First-principles data

[HSE06-D3(BJ)//r2SCAN+rVV10] AlN(0001), with NH2 on three in four of the top Al atoms and NH3 on the rest, reaction N-H* + MoCl5 → N-MoCl4* + HCl, 1.00 nm² cell (remark: r2SCAN+rVV10 missed its lab check on barriers; a lower path may exist; a proton moves first, over the path's highest saddle; the polar slab has an unscreened field): transition-state energy of a proton's move on adsorption (relative to the separated reactants) = -0.24 eV
[optB88-vdW//r2SCAN+rVV10] amorphous Ta2O5 with 4.7 OH per nm², reaction O-H* + MoO2Cl2 → O-MoOCl2(OH)*, 1.27 nm² cell (remark: r2SCAN+rVV10 missed its lab check on barriers; a lower path may exist; a proton moves first, over the path's highest saddle; one patch of a glass that a learned potential made; the slab has a lower form): transition-state energy of a proton's move on adsorption (relative to the separated reactants) = -1.02 eV